Calculated properties

Co2 Fe2 Ni1 (C2/m, #12) by MEAM (force field) (remark: without LO-TO splitting) => highest zone-center phonon frequency 437 cm⁻¹
Ru2 Ti1 (I41/amd, #141) by PET-MAD-S 1.6 (machine-learned potential) (remark: without LO-TO splitting) => highest zone-center phonon frequency 277 cm⁻¹